Simulation summary

According to HSE06 on r2SCAN geometries, an O atom (bonded to 3 In; 3.57 Å from the defect) at interstitial H (charge -1; as H on metal; nearest metals In at 1.8 Å, In at 1.9 Å, Zn at 3.1 Å, In at 3.3 Å and Ga at 3.3 Å) in amorphous In-Ga-Zn oxide (In:Ga:Zn = 4:1:1) (remark: such values missed their lab check; a learned potential made the glass; usually not the lowest form at this charge) has a ¹⁷O quadrupolar coupling constant C_Q of 5.31 MHz.

According to DFT-PBEsol, a 2-atom In cluster on Si(100)-(2×1), with one H on each dimer atom (lowest form found, unreacted with the surface) (remark: the same calculation in r2SCAN+rVV10 missed its lab check; rests on an intact structure that is metastable against reacting with the surface; the flat form isn't level) has an energy gain per atom on clustering of isolated adatoms (positive if clustering is favorable) of 0.09 eV, a detachment energy of one atom to an isolated adatom of 0.18 eV and a binding energy per atom relative to free atoms (positive = bound) of 1.54 eV.

At the DFT-PBEsol level, F-substituted rutile TiO₂ (16-f.u. supercell, 4 F_O, 1 titanium vacancy) (lowest arrangement found, stress-free, space group P1, the ideal rutile cell's axes a ≤ b) (remark: not checked against measurements; the cell is polar, so this may be a frozen ferroelectric's response; undoped rutile TiO2 comes out much too soft; includes local shifts around the defects) shows an ionic polarisation using formal charges of 8.5 μC cm⁻².

At the DFT-HSE06 level, Ag on Pd's site beside a vacancy of Se in free-standing monolayer PdSe2 (pentagonal) (remark: such sites, shapes and spins missed their lab check) shows a total spin magnetization for charge state +1 of 0.0 μB, a dNN(Ag–Se), q = +1 of 2.47 Å, a Bader charge of the Ag atom in charge state +1 of 0.39 e, a total spin magnetization for charge state 0 of 1 μB, a dNN(Ag–Se), q = 0 of 2.51 Å and a Bader charge of the Ag atom in charge state 0 of 0.38 e.

According to r2SCAN+rVV10, a beryllium atom occupying a tungsten lattice site in 2H-WS₂ has a minimum Be–S interatomic distance in charge state 0 of 2.03 Å and a magnitude of the Be displacement from its lattice site for defect charge 0 of 0.82 Å.

At the DFT-r2SCAN level, an a-Al₂O₃ dielectric layer contacted on both sides by Mo(110) (interface 1) (remark: one small model of the interface; the same calculation in HSE06 failed its lab check) shows a metal–dielectric conduction band offset (CBO) relative to EF of 1.53 eV.

According to scalar-relativistic PBE0, a neutral Cu atom interacting with a neutral Kr atom in vacuum (lowest electronic state found, relative to the separate atoms) (remark: not checked against measurements) has a two-body interaction energy at 0.6 Å separation of 935.7 eV, a two-body interaction energy at 0.7 Å separation of 542.2 eV, a two-body interaction energy at 0.8 Å separation of 305.2 eV, a two-body interaction energy at 0.9 Å separation of 179.1 eV, a two-body interaction energy at 1 Å separation of 109.6 eV and a two-body interaction energy at 1.1 Å separation of 69.12 eV.

According to r2SCAN+rVV10, a free-standing HfO₂ slab (parent phase: polar orthorhombic Pca21, orientation: (011), cation layers: 8) (polar axis c, with 3 NH3 taken up on each face per 37 Å² cell) (remark: not checked against measurements) has a ⟨q_Bader⟩ of cations in cation layer 7 (numbered from the surface that P points to) of 2.65 e and a ⟨q_Bader⟩ of cations in cation layer 8 (numbered from the surface that P points to) of 2.63 e.

At the LAK on r2SCAN geometries level, an O atom (bonded to 2 Ga and 1 Zn; 3.37 Å from the defect) at an O vacancy holding one H (charge -1; as H on metal; the missing O was bonded to 1 In and 3 Zn; nearest metals Zn at 1.7 Å, Zn at 1.9 Å, Zn at 2.6 Å, In at 3.1 Å and Ga at 3.3 Å) in amorphous InGaZnO4 (remark: such values missed their lab check; a learned potential made the glass; metals trap two of the electrons, and in HSE06 such forms are almost never as stable as charge +1) shows a ¹⁷O quadrupolar coupling constant C_Q of 4.49 MHz.

According to harmonic transition-state theory on r2SCAN+rVV10//rev-vdW-DF2, CH₂NH* dissociation to CH₂N* + H* over ε-TaN(101̄1) with N termination (remark: the same calculation in rev-vdW-DF2 missed its lab check on barriers) has a log10 of the forward rate constant in s⁻¹ at 200 °C of -2.1, a log10 of the forward rate constant in s⁻¹ at 300 °C of 0.6, a log10 of the forward rate constant in s⁻¹ at 400 °C of 2.5, a log₁₀(k_−1/s⁻¹), reverse step, per site with θ = 1 for each reacting adsorbate, T = 300 °C of -3.9 and a reactive sticking coefficient at 300 °C (log10) of 0.0.

At the r2SCAN+rVV10 on r2SCAN geometries level, cleavage on the (110) plane of BaF2 in Fm-3m (fluorite-type structure, cut between atomic planes 2.19 Å apart, with Ba and F outermost on both sides) (remark: not checked against measurements) shows a relaxed work of separation W_sep in the 1×1 surface cell (both surfaces combined) of 1.182 J/m², a rigid W_sep (both faces together, unrelaxed) of 1.345 J/m² and a maximum traction under rigid separation (estimated at the r2SCAN peak-traction opening) of 8.36 GPa.

At the DD-r2SCAN + one-dimensional multiphonon theory with HSE06 coupling level, a carbon atom occupying an oxygen lattice site in β-Ga₂O₃ (on the O site with 3 Ga neighbours at a mean 1.87 Å, net spin 0 μB at charge +2 and 1 μB at charge +1, in a metastable form at charge +2) (remark: one charge is never the lowest (negative U); a lower electronic state was found; the host also self-traps holes; the repulsion is overstated; such values missed their lab check badly, and real capture can be far faster) shows a hole capture cross-section σp at 300 K via direct multiphonon emission, defect charge q = +1 before capture of 7.8e-21 cm².

According to RPBE//rev-vdW-DF2, the reaction SiClF3* → SiClF2* + F* on Co/Si-terminated CoSi(100) (remark: not checked against measurements) has a reaction energy for separately adsorbed reactants and products of -0.52 eV.

At the DFT-r2SCAN level, Cu in No. 225 (in shear on (110) along [001], other stresses relaxed) (remark: not checked against measurements; in r2SCAN an instability sets in before the peak) shows a shear strain (engineering) at peak stress of 26.4 %.

According to rev-vdW-DF2//r2SCAN+rVV10, the reaction [C2H3O2]* + Mo(NtBu)2(NMe2)2 → NMe2* + [C2H3O2]Mo(NtBu)2(NMe2) (Mo(NtBu)2(NMe2)2 = bis(tert-butylimido)bis(dimethylamido)molybdenum) at a full inhibitor layer of acetic acid (bound by AcOH + OH* → C2H3O2* + H2O; 3.4 per nm²), less one molecule per cell, on amorphous SiO2 with 4.1 OH per nm² (1.45 nm² cell) (remark: not checked against measurements; an unconfirmed saddle; one patch of a glass that a learned potential made; the slab has a lower form) has an ETS − E(separated reactants) of 0.14 eV and a barrier height measured from the adsorbed state of 0.95 eV.

At the r2SCAN-D4/SMD//B3LYP-D4 level, the splitting of the silicon model compound SiF₃-SiH₃ at the Si-Si bond by the HF₂⁻ anion in water (3 further explicit waters, etchant at 1 mol/L, associative path) (remark: this method missed its lab check; the change with temperature is unreliable) shows a per-bond log10 TST rate (rate in s⁻¹) for 1 M etchant at T = 80 °C of 5.0.